DFT results

[evGW@r2SCAN] Ga4AlP3As2 in Imm2: calculated electronic band gap = 2.12 eV
[r2SCAN] ordered Sn0.125Si0.875 in P3m1, biaxially strained by +3.6% in the (0001) plane: calculated electronic band gap = 0.00 eV